W3VS7Se (P3m1) was studied in optB88-vdW, where its density of states within about 0.4 eV of the Fermi level equals 0.156 states/eV per atom, its spin polarisation near the Fermi level equals -22.92 % and its largest spin moment on one atom equals 0.776 μB.
the nickel iron titanium oxide NiFeTiO5 (#38) was studied in PET-OMat-S (machine-learned potential), where its bulk modulus equals 148 GPa.
GePbSe3 (#156) was studied in r²SCAN+rVV10 (remark: doubtful: it relaxed to a cell whose proportions differ from the given one's by over 8%), where its volume equals 25 Å³/atom.
CNb2O (#44) was studied in SevenNet-0 (machine-learned potential), where its formation energy equals -0.9 eV/atom.
Within PET-OMat-S (machine-learned potential), SmLaRh2Ni2 (Imm2) (remark: without LO-TO splitting) is found to have a highest zone-center phonon frequency of 236 cm-1.
Within TASK, the sodium lithium sulfide NaLiS2 (#156) (+1.5% biaxial strain in (0001), no Poisson relaxation) is found to have a mean electron effective mass of 0.71 m_e.
Hf5N8Si (#166) (P = 10 GPa) was studied in DFT-PBEsol, where its mean electron effective mass equals 0.32 m_e.
Within DFT-PBEsol, Mn2SiB (Pmn21) is found to have a net magnetic moment of 0.8 μB/atom.